DFT results

When an O vacancy near the interface of amorphous SiO2 on β-Ga2O3(-201) (6.1 Å into the β-Ga2O3 from interface 1, at a site bonded to 4 Ga) is calculated with TASK (remark: one site in one model; a metastable level in HSE06; the same calculation in HSE06 missed its lab check), the transition level above valence band of β-Ga2O3 (+1/0) is 2.07 eV. We ran hybrid DFT (HSE06) on C on O's site near the interface of amorphous Al2O3 on β-Ga2O3(-201) (β-Ga₂O₃, d = 0.8 Å from interface 1) (remark: one site in one model; the defect moves or rebonds away from this site; includes a wider rearrangement of the stack; this method missed its lab check) and found that its transition level above valence band of β-Ga2O3 (+6/+4) is 2.48 eV.